Q: What does r²SCAN on HSE06 geometries give for the Ca_Ga defect in hexagonal GaN (charge +1, spin 1, about Cs symmetry, nucleus: Ga with 4 N at 1.94 to 1.95 Å, 4.68 Å from the atom with the most spin, mean of 2 alike) (remark: the sign means little, as η is near 1)?
A: The ⁶⁹Ga quadrupolar coupling constant CQ is 3.49 MHz.

Q: What does r²SCAN on HSE06 geometries give for gallium-site vanadium in monoclinic Ga2O3 (charge 0, spin 1, on the Ga site with 6 O at a mean 2.00 Å, about Cs symmetry, nucleus: Ga with 4 O at 1.83 to 1.86 Å, 3.34 Å from the atom with the most spin, mean of 2 alike)?
A: The ⁶⁹Ga quadrupolar coupling constant CQ is 15.6 MHz and the Voronoi spin population of the atom is 0.004 electrons.